Compound, Space group, Case, Method, Bader charge of the B atom in charge state -1 [e], Bader charge of the B atom in charge state -3 [e]
BiSbTe₃, "P2/m, #10", "B_Te defect, ordered alloy, Wyckoff 2n, coordinated by 1 Sb and 2 Bi at an average distance of 3.04 Å", r2SCAN+rVV10, -0.47, -0.51